Calculated properties

- AuHf₃N (space group Pm3̄m), neutral gold vacancy defect, cell size N_atoms = 40: HSE06 density of states within about 0.4 eV of the Fermi level 0.372 states/eV per atom
- YAuIn (space group P31m), neutral Au vacancy (next to 6 In and 3 Y), 27-atom cell: sX-LDA density of states within about 0.4 eV of the Fermi level 0.454 states/eV per atom